r2SCAN predicts that enargite Cu3AsS4 (+1% biaxial strain in the (100) plane, other dimensions held) has an avg. NN distance rNN of 2.269 Å, a shortest S–neighbor distance in the first coordination shell of 2.249 Å and a longest S bond length in the first coordination shell of 2.317 Å.
LDA predicts that C1 N2 Nb1 V2 (space group Imm2) has a density of electronic states g(E) within roughly 0.4 eV on either side of the Fermi level of 0.328 states/eV per atom.
r2SCAN predicts that Al2 Au2 Mg1 Ni1 Zr3 (space group Amm2) has a calculated bandgap of 0.0 eV.
LDA gives InBiO2 (space group R-3m) a density of electronic states g(E) within roughly 0.2 eV on either side of the Fermi level of 0.148 states/eV per atom.